Calculated properties

The point defect Te_Br (site 2 of 2) in KTl2Br3 (C2/m) (1 in 15) was studied in r2SCAN meta-GGA, where its calculated widest gap near the Fermi level equals 2.183 eV and its calculated gap between filled and empty levels equals 0.571 eV.
Within r2SCAN meta-GGA, In2Al3GaP4As2 (C2) is found to have a bulk modulus of 77 GPa.
Sn7GeS2Se4Te2 (I4mm) was studied in DFT (PBEsol), where its density equals 5.955 g/cm³, its mean distance to the nearest neighbour equals 2.786 Å, its lattice constant a equals 5.963 Å, its lattice constant c equals 24.14 Å, its mean distance from Sn to its 5 nearest neighbours equals 2.955 Å and its mean distance from Ge to its 5 nearest neighbours equals 2.903 Å.
Within DFT (PBEsol), BaAgF5 (P-1) is found to have a bulk modulus of 24 GPa.